Simulation summary

Calculations on an extra C atom in amorphous Ti35Si22N43 (in one cell, at the most stable site, with nearby atoms Si 1.88, Ti 2.04, Ti 2.05, Ti 2.22, Ti 2.22 Å away, without zero-point energy) with RPBE on rescaled r2SCAN geometries (remark: not checked against measurements; a site's energy may be too low, if the glass itself settled; a cell of the glass isn't fully settled; a most stable site has a host atom moved to another place, and a lower one may have been missed; a learned potential made the glass) yield a heat of solution per atom at the most favorable site, relative to diamond of 0.11 eV.
With PBEsol, we obtain for interstitial hydrogen at the (011) twin boundary in C54 TiSi2 (1 solute atom per 1.13 nm², axes chosen with a < b < c) (remark: not checked against measurements; the fracture surfaces are metastable; may depend strongly on the coverage) a ΔW_sep per solute atom (Rice-Wang), as-cleaved solute site, negative for embrittlement of -0.57 eV.
Calculations on an added N atom (bonded to 2 O at 1.27 to 1.42 Å and 1 Zn at 1.99 Å; 6.9 Å into the amorphous In3GaZn2O8 from the interface) at an O vacancy with added N (charge +4; spin moment 1 μB; 6.9 Å into the amorphous In3GaZn2O8 from the interface) in a stack of amorphous Al2O3 on amorphous In3GaZn2O8 with HSE06 (remark: one small model of the interface; includes a wider rearrangement of the stack; an unsure alignment; atoms move off their sites) yield a net charge on N from ground-state IAO population analysis of -0.01 e.
With HSE06 on r2SCAN geometries, we obtain for a Ga atom (bonded to 4 O; 2.36 Å from the defect) at interstitial H (charge +1; as a hydroxyl; nearest metals Ga at 2.4 Å, Ga at 2.6 Å, Ga at 2.6 Å, In at 2.6 Å and In at 2.9 Å) in a-In–Ga–Zn–O with cation ratio In:Ga:Zn = 3:2:1 (remark: such values missed their lab check; a learned potential made the glass; the sign means little, as η is near 1) a quadrupole interaction constant C_Q of the ⁷¹Ga nucleus of 7.8 MHz.
With r2SCAN ΔSCF on r2SCAN+rVV10 geometries, we obtain for a C atom (bonded to H and 2 C; one of 5 alike) of intact adsorbed PhSH on bare TiN (100) substrate (at a coverage of 0.86/nm²) (remark: not checked against measurements) a core-level C 1s binding-energy shift (relative to C bonded to H and 2 C in gaseous PhSH, a mean over 5 such atoms, after adding the adsorbate-free surface's work function) of -2.52 eV, an initial-state part of the C 1s shift (relative to C bonded to H and 2 C in gaseous PhSH, a mean over 5 such atoms, after adding the adsorbate-free surface's work function) of 0.53 eV and a final-state (screening) part of the C 1s shift (relative to C bonded to H and 2 C in gaseous PhSH, a mean over 5 such atoms, after adding the adsorbate-free surface's work function) of -3.05 eV.
With r2SCAN+rVV10, we obtain for the ZrCl4 adsorption complex on clean Ag(111) (molecularly adsorbed at 0.87 per nm²) a net Bader charge of the adsorbate of -0.29 e and a work function change upon adsorption of 0.59 eV.
With HSE06 (partly with r2SCAN force constants) + T-matrix and Boltzmann transport, we obtain for V on Zn's site in ZnInGaO4 in R3m (ordered model, charge +3, no free-carrier scattering, averaged over directions) (remark: the same calculation in r2SCAN missed its lab check on dopants that give free carriers; the defect's scattering is probably a little low; the real, disordered material conducts heat much less well) a defect concentration for a 10% reduction in lattice thermal conductivity at room temperature of 1.7e+19 cm⁻³ and a defect concentration for a 50% reduction in lattice thermal conductivity at room temperature of 3.9e+20 cm⁻³.
With r2SCAN on r2SCAN+rVV10 geometries, we obtain for a surface Al atom (bonded to 3 N, and to N of the adsorbate; 0.1 Å above the adsorbate-free surface's top heavy atom; one of 3 alike) beside reacted W(NtBu)2(NMe2)2 (split into C10H24N3W (on Al and N) and C2H6N (on Al)) on bare AlN (10-10) substrate (at a coverage of 0.59/nm²) (remark: other products may be lower) an atoms-in-molecules (AIM) charge on Al in the ground state of 2.39 e, a q_Bader(Al) with the core hole (hole charge included) of 2.66 e and a max–min spread in initial-state Al 2p3/2 chemical shifts among like atoms of 0.39 eV.
Calculations on an ideal fcc Cu crystal (minimal cell that admits no slip, under tension along the (335) plane normal at 0 K, no transverse strain or shear, positive stress means tension) with PBEsol yield a normal stress at 0% strain of 0.1 GPa, a normal stress at 3% strain of 7.1 GPa, a normal stress at 6% strain of 12.5 GPa, a normal stress at 9% strain of 16.8 GPa, a normal stress at 12% strain of 20.0 GPa and a normal stress at 15% strain of 22.3 GPa.
With HSE06, we obtain for substitutional N at the C site near the interface between SiO2 and the polar faces of 4H-SiC (1.5 Å from the SiO2/4H-SiC(0001) interface (Si face, interface 1), on the SiC side, site bonded to 4 Si) (remark: one site in one model; this method missed its lab check; includes rebonding) an E_vert(0 → +1) − EV in 4H-SiC of 1.49 eV, an ionic relaxation energy in charge state +1 after a vertical transition from charge state 0 of 1.60 eV and a mass-weighted structural difference between the equilibrium geometries in charge states +1 and 0 of 5.7 amu^½ Å.
With rev-vdW-DF2, we obtain for the reaction Al(iPr-amd)(C2H5)* → Al(C2H5)* + iPr-amd* on Al/Cu-terminated θ-CuAl2(101) (iPr-amd: N,N'-diisopropylacetamidinate) (remark: a much lower path may exist; DFT didn't follow the whole path) an Al–N distance in the transition state, breaking bond of 2.62 angstrom, a modulus of the imaginary harmonic frequency of the transition structure on a rigid slab of 105 1/cm, a transition-state net Bader charge of the adsorbate of -0.22 e and a ZPE correction to Ea,fwd of -0.01 eV.
Calculations on Hf(NEtMe)4 adsorbed on bare Al(111) (molecularly adsorbed at 0.69 per nm²) with r2SCAN+rVV10 yield a shortest Hf-Al bond length between adsorbate and surface of 3.23 angstrom, a shortest N-Al bond length between adsorbate and surface of 1.98 angstrom, a largest Δr(Hf–N) upon adsorption of 0.327 angstrom, a largest Δr(C–N) upon adsorption of 0.041 angstrom and a largest Δr(C–H) upon adsorption of -0.011 angstrom.
With LAK on r2SCAN geometries, we obtain for germanium (space group Fd-3m) with a substitutional selenium concentration of 1.4×10²¹ atoms/cm³ (3.12 at.%) (periodic charge-neutral doping, pristine r2SCAN lattice constants, SOC not included, using the L-valley conduction band edge) (remark: not checked against measurements; its carriers are neither clearly free nor bound) a calculated average position of the impurity-derived gap band with respect to the valence band top of 0.85 eV, a calculated offset from the valence band maximum to the bottom of the in-gap dopant band of 0.14 eV, a calculated in-gap impurity band top (VBM = 0) of 1.09 eV, an occupied fraction of the impurity-derived gap states of 95 %, a Se contribution to the impurity band in the band gap of 12 % and a projection of the in-gap impurity band onto the atoms adjacent to Se of 42 %.
With rev-vdW-DF2, we obtain for an ordered monolayer of the phosphonic acid C11H23O3P (R-PO(OH)2 → RPO3H* + ½ H2, R = undec-10-enyl) on bare Ta(110) (5.21 molecules per nm², 2 per cell) (remark: this kind of calculation missed its lab check) a SAM thickness (uncoated surface's top atom to molecules' top atom, H atoms excluded) of 16.2 angstrom.
Calculations on an ordered monolayer of the amine C4H11N (R-NH2 → RNH2*, R = butyl) on bare WC(0001), ending in W (5.47 × 10¹⁴ molecules/cm², 2 per cell) with BEEF-vdW on rev-vdW-DF2 geometries (remark: this kind of calculation missed its lab check; such changes were mostly too negative) yield a ΔWF upon coating of -3.02 eV.
With harmonic transition-state theory on r2SCAN+rVV10//rev-vdW-DF2, we obtain for the reaction Co(acac)2* → Co(acac)* + acac* on Si-terminated CoSi2(111) precovered with 5.4 Cl per nm² (1.49 nm² cell, acac: acetylacetonate) (remark: the same calculation in rev-vdW-DF2 missed its lab check on clean surfaces' barriers; a lower path may have been missed; DFT didn't follow the whole path; may be too fast, as any rise to the separated fragments isn't counted; may be bound too weakly, as this method favours another spin) a log10(kf/s⁻¹) at 200 °C of 13.0, a log10(kf/s⁻¹) at 300 °C of 13.1, a log10(kf/s⁻¹) at 400 °C of 13.1 and a log10 of the unblocked reaction probability per gas-surface encounter at 300 °C (no blocking by the layer) of 0.0.
Calculations on a Zn atom (neighbours O at 1.91, 2.01 and 2.13 Å; H at 1.63 Å; nearest metal Zn at 2.69 Å; 1.63 Å from the defect) at an O vacancy holding one H (charge -1; as H on metal; the missing O was bonded to 1 Ga and 2 Zn; nearest metals Ga at 1.5 Å, Zn at 1.5 Å, Zn at 1.9 Å, Zn at 3.1 Å and Zn at 3.2 Å) in Ga-Zn-O in the amorphous phase (Ga:Zn at. ratio 1:5) with LAK ΔSCF on r2SCAN geometries (remark: not checked against measurements; a learned potential made the glass; it may ionize in a larger cell; metals trap two of the electrons, and in HSE06 such forms are almost never as stable as charge +1; without the cell's charged background, about 0.2 eV higher per unit of positive charge) yield a ΔBE(Zn 2p) relative to the Zn mean in the defect-free film of -0.43 eV.
With LAK on r2SCAN geometries, we obtain for MgZnO2, Pmc2₁ phase, with 6.25% of Zn replaced by Nb (1.3 × 10^21 cm^-3) (ordered alloy, neutral dopants in a periodic supercell, undoped r2SCAN lattice parameters, without SOC) (remark: not checked against measurements) a Fermi energy measured from the bottom of the conduction band of 1.033 eV.
With r2SCAN, we obtain for N on O's site next to a vacancy of Ga in beta-Ga2O3 in C2/m (on the Ga site with 4 O neighbours at a mean 1.84 Å and the O site with 3 Ga neighbours at a mean 1.87 Å, net spin 0 μB at charge +2 and 1 μB at charge +1) (remark: one charge is never the lowest (negative U); the same atoms are lower as another defect; it has rearranged away from the named sites; from an extrapolated curve; such values missed their lab check) a reorganization energy in charge state +1, from the optimized geometry of charge state +2 of 1.47 eV and a Huang–Rhys factor in charge state +1, starting from the geometry of charge state +2 of 35.
With HSE06//r2SCAN+rVV10, we obtain for bare GaAs(110) following chlorine adsorption, 3.0 × 10¹⁴ cm⁻² Cl added (1.35 nm² surface cell) (remark: a rebuilt layer, which a real surface needn't reach; r2SCAN+rVV10 missed its lab check on level shifts) a shift of the vacuum level from the unmodified surface, relative to the potential deep in the slab of 0.90 eV.
With r2SCAN+rVV10, we obtain for the W(110)/wz-Al0.67Sc0.33N(0001)/W(110) heterostructure under short-circuit conditions (8 cation planes thick, ordered alloy with zigzag chains of the rarer cation, bcc W strained to fit the film, abrupt single-domain model, with 1 N added for each outermost cation at its top interface, polarized away from the top interface, at the interface that the polarization points away from) (remark: not checked against measurements; an electrode reconstructed) an interfacial Al–W contact density (Al in the film, W in the electrode) of 4.8 per nm², a smallest interatomic separation between film-side Al and electrode-side W of 3.12 angstrom and an average Al–W contact length (Al in the film, W in the electrode) of 3.16 angstrom.
Calculations on a regular Al-O bond near the interface of Al2O3 on Si(001) (1.8 Å into the amorphous Al2O3 from interface 1, the upper (001) face of Si against Al2O3, total charge 0, reaction: Al-O + H2O → Al-OH + H-O) with HISS (remark: one path at one site in one model; an end point may not be fully relaxed; more than one step, with one saddle converged; the path dips below its start; not checked against measurements) yield a forward reaction barrier of 0.25 eV.
With harmonic transition-state theory on r2SCAN+rVV10//rev-vdW-DF2, we obtain for the reaction MoH2(EtCp)2* + H* → MoH2(EtCp)* + EtCpH* on Mo(110) precovered with 9.1 H per nm² (1.75 nm² cell, EtCpH: 1-ethylcyclopentadiene) (remark: the same calculation in rev-vdW-DF2 missed its lab check on clean surfaces' barriers; an adsorbate's ring lies on the surface, and has nearly left its metal; the barrier may be too low, as DFT didn't follow the whole path; DFT didn't follow the whole path; may be too fast, as any rise to the separated fragments isn't counted) a log10 of the forward reaction rate per site in s⁻¹ at unit coverages and 200 °C of -21.3, a log10 of the forward reaction rate per site in s⁻¹ at unit coverages and 300 °C of -15.4 and a log10 of the forward reaction rate per site in s⁻¹ at unit coverages and 400 °C of -11.3.
With DD-PBE0, we obtain for diffusion of the pair of substitutional La and a vacancy on Hf sites in bulk monoclinic HfO2 (defect charge -5) (remark: the same calculation in r2SCAN missed its lab check; no finite-size charge correction) an activation energy for migration of 3.53 eV.
Calculations on an ordered monolayer of the thiol C8H18S (R-SH → RS* + ½ H2, R = octyl) on bare Ni(111) (3.85 molecules per nm², 1 per cell) with rev-vdW-DF2 (remark: not checked against measurements; uncertain by about 0.2 μB) yield a change in spin moment of the ferromagnetic slab upon adsorption of -0.3 μB per molecule.
Calculations on the recoil ejection of Cl from the surface of hydroxylated α-Al2O3(0001), with 15.3 bridging OH per nm², then modified (added HCl: 0.7 per nm²) (kick along the outward normal to the Cl atom, which has no covalent bonds to the surface and is outermost, 1.37 nm² cell at 0 K, one trajectory after a recoil of 6.084 eV) with r2SCAN molecular dynamics yield a kinetic energy of Cl along the surface normal at t = 10.3 fs of 5.51 eV, a kinetic energy of Cl along the surface normal at t = 19.3 fs of 4.85 eV, a kinetic energy of Cl along the surface normal at t = 28.3 fs of 4.33 eV, a kinetic energy of Cl along the surface normal at t = 38.8 fs of 3.86 eV and a kinetic energy of Cl along the surface normal at t = 50.8 fs of 3.45 eV.
With PBEsol, we obtain for SrF2 in Fm-3m (fluorite-type structure, in shear on (111) along [11-2], other stresses relaxed) (remark: not checked against measurements; in r2SCAN an instability sets in before the peak) an engineering shear strain γ at the ideal shear strength of 28 %.
With r2SCAN+rVV10, we obtain for Gd-substituted polar orthorhombic HfO2 with Gd on 12.5% of cation sites and 3.12% of the O sites vacant to compensate it (lattice-matched to the polar phase's (001) plane under 0% biaxial strain, own minimum-energy orientation, cation disorder from a single Hf28Gd4O62 SQS) a cell volume normalized per cation site of 34.07 Å3 and a half the trace of the in-plane stress tensor (tensile positive) of 0.0 GPa.
With PBEsol, we obtain for the band of the rock of SiH3 bonded to Si (one mode per cell) at the reacting site after the step Si2H6(g) → Si2H5* + H* (at the two atoms of one dimer (bare Si and bare C)) on clean Si(001)-2×1 (2.4 nm² cell) (remark: not checked against measurements; the product may have lower forms; rough, from few k-points) an infrared intensity per cell, sum of the two in-plane polarizations of 12 km/mol.
Calculations on a Ga atom (bonded to 4 O; 2.32 Å from the defect) at interstitial H (charge +1; as a hydroxyl; nearest metals Ga at 2.3 Å, Ga at 2.4 Å, Ga at 2.7 Å, Ga at 2.9 Å and Ga at 3.0 Å) in amorphous Ga-Zn oxide (Ga:Zn = 5:1) with HSE06 on r2SCAN geometries (remark: such values missed their lab check; a learned potential made the glass) yield a quadrupole interaction constant C_Q of the ⁷¹Ga nucleus of 19.4 MHz.
With r2SCAN, we obtain for a Zn atom (bonded to 4 O; 3.57 Å from the defect) at interstitial H (charge -1; as H on metal; nearest metals In at 1.8 Å, Zn at 1.9 Å, Zn at 2.1 Å, In at 2.9 Å and In at 2.9 Å) in In-Zn-O in the amorphous phase (In:Zn at. ratio 1:2) (remark: such values missed their lab check; a learned potential made the glass; usually not the lowest form at this charge) a ⁶⁷Zn quadrupole coupling C_Q (eQV_zz/h) of -14.8 MHz and an EFG tensor asymmetry of 0.87.
With r2SCAN on r2SCAN+rVV10 geometries, we obtain for a surface Si atom (bonded to 3 O, and to N of the adsorbate; 0.1 Å below the adsorbate-free surface's top heavy atom) beside the adsorbed product of the step SiMe3(NMe2) → SiMe3* + NMe2* on bare α-quartz SiO2(0001), closed by siloxane bridges (coverage 0.70 per nm²) (remark: the product may have lower forms) an atoms-in-molecules (AIM) charge on Si in the ground state of 3.15 e and a q_Bader(Si) with the core hole (hole charge included) of 3.23 e.